amorphous In-Ga oxide (In:Ga = 1:2), O atom (bonded to 1 In and 3 Ga; 2.69 Å from the defect) at interstitial H (charge -1; as a hydroxyl; nearest metals Ga at 2.5 Å, Ga at 2.5 Å, Ga at 2.5 Å, Ga at 2.6 Å and In at 2.8 Å) by r2SCAN meta-GGA (remark: such values missed their lab check; a learned potential made the glass; metals trap two of the electrons, and in HSE06 such forms are almost never as stable as charge +1; includes a lasting rearrangement of the glass) => NQCC C_Q for ¹⁷O 2.08 MHz, η (EFG) 0.78
free-standing 4-cation-layer (10-10) slab of hexagonal P-3m1 La₂O₃, indexed on a 3.9 × 3.9 × 6.1 Å cell, 2×1 cell, with 5 H2O taken up on each face per 48 Å² cell by PBEsol on r2SCAN+rVV10 geometries (remark: not checked against measurements; sensitive to the arrangement of H) => absolute vacuum-level difference between the two surfaces 0.00 eV
cristobalite-like GeSe₂ in #122, palladium atom occupying a germanium lattice site, in the growth that favours it most, with chemical potentials relative to the elements of -0.69 eV for Pd and -0.63 eV for Ge by r2SCAN+rVV10 with HSE06 band edges (remark: the defect may not keep this charge in a larger cell; an unsure finite-size correction; not checked against measurements) => E_form at the VBM (q = +4) 2.46 eV
CNH* → CN* + H* on Al/Cu-terminated η2-CuAl(001) (axes b < c < a) by harmonic transition-state theory on RPBE//rev-vdW-DF2 => log10 kf(200 °C) in s⁻¹ 9.3, log10 kf(300 °C) in s⁻¹ 10.2, log10 kf(400 °C) in s⁻¹ 10.9, common logarithm of the rate constant of the back reaction in s⁻¹ per site, at 300 °C and unit coverages 1.5
Hf–O bond cleavage in Hf(OH)₃-OHf(OH)₃ (a cluster model of HfO₂) by H₃PO₄ in aqueous solution, 3 further explicit waters, etchant at 1 mol/L, an alternative to the lowest path found, a path on which the metal first binds the new group by PBE0-D3(BJ)/SMD//B3LYP-D4 (remark: this method missed its lab check; the metal has fewer neighbors than in many solids, so may react far more easily than its film; the metal may hold too few waters; ωB97M-V's barriers on metals are below measured ones; forms with a further bridge, which can be much lower, were left out) => Gibbs energy of activation at 25 °C taken as the largest increase from the reactants or any preceding minimum 61.5 kJ mol⁻¹
Al1 N2 Ti1 in #141, diffusion of interstitial magnesium, an ordered alloy by r2SCAN meta-GGA => magnesium Bader net charge in the minimum-energy state 1.72 e, local magnetic moment on Mg in the most stable configuration 0 μB, defect-induced volume change upon relaxation, lowest-energy state 22.9 Å3, shortest Mg-N distance in the lowest-energy state 2.08 Å
breaking of the Si-Ge bond in a cluster model of SiGe, SiH₂(OH)-GeH₃, by HF with H₃O⁺ participation in the aqueous phase, 3 further explicit waters, etchant at 1 mol/L, its parts already together, associative path by ωB97M-V/SMD//B3LYP-D4 (remark: this method missed its lab check; the change with temperature is unreliable; ωB97M-V's barriers for Ge and SiGe are far above those from measured etch rates) => Gibbs energy of activation at 80 °C taken as the largest increase from the reactants or any preceding minimum 93.0 kJ mol⁻¹, common logarithm of the transition-state theory (TST) rate per bond per second with 1 molar pre-associated etchant at 80 °C -0.9
H incorporated interstitially just under the mixed Si–Ti termination of Ti₅Si₃(0001), the most weakly bound atom of an adsorbed layer of 10.4 H atoms/nm² (5 per cell), with the others left on the surface, most stable site 2.15 to 4.3 Å deep by rev-vdW-DF2 (remark: this method missed its lab check on pure metals) => energy relative to adsorbed H -0.46 eV
the reaction HCOOH* → CHOH* + O* on Rh(111) precovered with 2.5 Me-amd per nm², 1.57 nm² cell, Me-amd: N,N'-dimethylacetamidinate by harmonic transition-state theory on rev-vdW-DF2 (remark: this method missed its lab check on clean surfaces' barriers; the barrier may be too high, as the path starts above the reactants' lowest state) => log10 kf(200 °C) in s⁻¹ 0.1, log10 kf(300 °C) in s⁻¹ 2.0, log10 kf(400 °C) in s⁻¹ 3.3, common logarithm of the rate constant of the back reaction in s⁻¹ per site, at 300 °C and unit coverages 5.0
Si2 Ta1 in #180, niobium atom occupying a tantalum lattice site by optB86b-vdW on r2SCAN geometries (remark: not checked against measurements) => Nb impurity formation energy, referenced to bulk Nb and bulk Ta -0.25 eV
a-In–Ga–Zn–O with cation ratio In:Ga:Zn = 2:3:1, O atom (bonded to 3 In and 1 Ga at 1.98 to 2.29 Å), defect-free, quenched sample 4 by r2SCAN meta-GGA (remark: such values missed their lab check; a learned potential made the glass) => NQCC C_Q for ¹⁷O -0.77 MHz, η (EFG) 0.77
a-In-Zn-O (cation ratio In:Zn = 1:2), O atom (bonded to 4 Zn; 3.71 Å from the defect) at interstitial H (charge -1; as a hydroxyl; nearest metals Zn at 2.5 Å, Zn at 2.7 Å, In at 2.8 Å, Zn at 2.8 Å and In at 3.1 Å) by HSE06 on r2SCAN geometries (remark: such values missed their lab check; a learned potential made the glass; it may ionize in a larger cell; metals trap two of the electrons, and in HSE06 such forms are almost never as stable as charge +1; includes a lasting rearrangement of the glass) => NQCC C_Q for ¹⁷O -1.16 MHz
a-In–Ga–Zn–O with cation ratio In:Ga:Zn = 1:3:2, Zn atom (bonded to 4 O; 3.92 Å from the defect) at an O vacancy holding two H (charge 0; as two H on metals; the missing O was bonded to 1 Ga and 3 Zn; nearest metals Zn at 1.7 Å, Zn at 2.0 Å, Ga at 2.3 Å, Zn at 2.9 Å and Ga at 3.2 Å) by HSE06 on r2SCAN geometries (remark: such values missed their lab check; a learned potential made the glass) => zinc-67 quadrupolar coupling C_Q 32.4 MHz
rock-salt MgO with 2 Li for Mg and 2 F for O in 16 formula units, lowest arrangement found, stress-free, space group Fmmm by DFT-LDA (remark: not checked against measurements) => theoretical E_gap 4.92 eV
SiO2 on Si3N4, O vacancy (charge 0; 0.2 Å into the amorphous SiO2 from the interface; nearest its centre are Si at 1.4 Å, Si at 1.4 Å and O at 2.1 Å) in a stack by PBEsol on HSE06 geometries (remark: atoms' shifts narrowly missed their lab check; one small model of the interface) => defect-induced Si 2p BE shift without final-state effects (one atom 1.4 Å from the defect center, lower signed value of the 2 site types there) -0.51 eV, defect-induced Si 2p core-level binding energy shift (initial-state approximation, single atom at 1.4 Å from the defect centre, higher-valued of 2 groups there) -0.34 eV, initial-state contribution to the defect-induced O 1s binding-energy shift of an atom 2.1 Å from the defect's center 0.06 eV, defect-induced O 1s BE shift without final-state effects (one atom 2.4 Å from the defect center, lower signed value of the 2 site types there) -0.14 eV, defect-induced O 1s core-level binding energy shift (initial-state approximation, single atom at 2.4 Å from the defect centre, higher-valued of 2 groups there) -0.08 eV, initial-state contribution to the defect-induced N 1s binding-energy shift of an atom 2.6 Å from the defect's center 0.04 eV
vitreous InGaZnO₄, reaction Zn-O + CH3OH → Zn-OCH3 + H-O of one molecule with one Zn-O bond, mean over 3 typical bonds by rev-vdW-DF2 on r2SCAN+rVV10 geometries (remark: the same calculation in r2SCAN+rVV10 missed its lab check on reaction energies; a learned potential made the glass; the search is unsure in glasses with a metal; many such bonds gave no path; at some sites the attacked bond doesn't fully break; at some sites it includes a lasting rearrangement of the glass) => E(product) − E(empty glass) − E(free molecule) 2.64 eV